Simulation summary

HSE06 on r²SCAN geometries gives a Ga atom (bonded to 5 O; 3.78 Å from the defect) at an O vacancy holding two H (charge +2; as one H on metal and a hydroxyl; the missing O was bonded to 3 Ga; nearest metals Ga at 1.9 Å, Ga at 1.9 Å, Ga at 3.1 Å, Ga at 3.8 Å and Ga at 3.9 Å) in a-InGaO (In:Ga = 1:5) (remark: such values missed their lab check; a learned potential made the glass) a gallium-71 quadrupolar coupling C_Q of 11.1 MHz. r²SCAN with semicore states gives a Ga atom (bonded to 4 O at 1.78 to 1.91 Å) in a-GaZnO (Ga:Zn = 5:1) (no defects, quench #4) (remark: such values missed their lab check; a learned potential made the glass) a gallium-71 quadrupolar coupling C_Q of -24.4 MHz. r²SCAN with semicore states predicts that a Ga atom (bonded to 4 O at 1.84 to 1.89 Å) in a-InGaZnO (In:Ga:Zn = 1:3:6) (no defects, quench #7) (remark: such values missed their lab check; a learned potential made the glass) has a gallium-71 quadrupolar coupling C_Q of 18.5 MHz. r²SCAN predicts that a Ga atom (neighbours O at 1.86, 1.86 and 1.87 Å; H at 1.56 Å; nearest metal Ga at 2.96 Å; 1.56 Å from the defect) at an O vacancy holding one H (charge +1; as H on metal; the missing O was bonded to 3 Ga; nearest metals Ga at 1.9 Å, Ga at 2.2 Å, Ga at 2.2 Å, Ga at 3.2 Å and Ga at 3.4 Å) in Ga2O3 (amorphous) (remark: such values missed their lab check; a learned potential made the glass) has a gallium-71 quadrupolar coupling C_Q of 33.1 MHz and an EFG asymmetry parameter η of 0.55. LAK on r²SCAN geometries gives a Ga atom (bonded to 4 O; 3.19 Å from the defect) at an O vacancy (charge +2; the missing O was bonded to 1 In, 1 Ga and 2 Zn; nearest metals Zn at 1.9 Å, Ga at 2.0 Å, Zn at 2.4 Å, In at 2.5 Å and Ga at 3.2 Å) in InGaZnO4 (amorphous) (remark: such values missed their lab check; a learned potential made the glass) a gallium-71 quadrupolar coupling C_Q of 10.3 MHz. r²SCAN predicts that a Ga atom (bonded to 4 O; 3.11 Å from the defect) at an O vacancy holding one H (charge -1; as H on metal; the missing O was bonded to 4 Zn; nearest metals Zn at 1.8 Å, Zn at 1.8 Å, Zn at 2.0 Å, Zn at 2.2 Å and Ga at 3.1 Å) in a-GaZnO (Ga:Zn = 1:2) (remark: such values missed their lab check; a learned potential made the glass; it may ionize in a larger cell; metals trap two of the electrons, and in HSE06 such forms are almost never as stable as charge +1) has a gallium-71 quadrupolar coupling C_Q of 10.8 MHz and an EFG asymmetry parameter η of 0.28. HSE06 on r²SCAN geometries predicts that a Ga atom (bonded to 5 O; 3.22 Å from the defect) at interstitial H (charge -1; as a hydroxyl; nearest metals Ga at 2.5 Å, Ga at 2.5 Å, Ga at 2.7 Å, Ga at 2.9 Å and Zn at 2.9 Å) in a-InGaZnO (In:Ga:Zn = 1:4:1) (remark: such values missed their lab check; a learned potential made the glass; metals trap two of the electrons, and in HSE06 such forms are almost never as stable as charge +1; includes a lasting rearrangement of the glass) has a gallium-71 quadrupolar coupling C_Q of 11.1 MHz. r²SCAN with semicore states gives a Ga atom (bonded to 4 O at 1.83 to 1.87 Å) (the highest in coupling of 3 such) in a-GaZnO (Ga:Zn = 2:1) (no defects, quench #4) (remark: such values missed their lab check; a learned potential made the glass) a gallium-71 quadrupolar coupling C_Q of 15.9 MHz.